Crystal, Theory, Remark, "Standard deviation over sites of the Fermi level, counted upwards from the conduction band minimum, at which the ion takes two electrons and parts into a neutral O vacancy and a distant ion (charge +1) [eV]"
Cl on O's site in amorphous In-Zn oxide (In:Zn = 1:5), HSE06 (relaxed in HSE06), "a learned potential made the glass; not checked against measurements; the sites that gave a value needn't be typical; some of the neutral vacancies are shallow in r2SCAN, and may ionise in a larger cell", 0.27